r²SCAN predicts that the recoil ejection of AlF2 from the surface of rearranged form of amorphous Al2O3 with OH, then modified (added HF: 5.4 per nm²) (kick along the outward normal to the group AlF2 as a whole, which has 2 Al-O and 1 Al-F bonds to the surface and whose Al lies 1.29 Å below the highest atom, 1.11 nm² cell at 0 K) (remark: a learned potential made the glass) has a mean length of its Al-O bonds to the surface (before the kick) of 1.91 Å, a length of its Al-F bond to the surface (before the kick) of 1.79 Å, a mean Al-F bond length within the group (before the kick) of 1.72 Å, a total Bader charge of the group (before the kick) of 0.83 e, a Bader charge of the kicked Al (before the kick) of 2.53 e and a mean Bader charge of the F bonded to it (before the kick) of -0.88 e.